Calculated properties

## ordered Hf0.5Ti0.5B2 in P6/mmm, 1 + 1 superlattice
r2SCAN results
electronic MFP λ_e (T = 300 K): 40.37 nm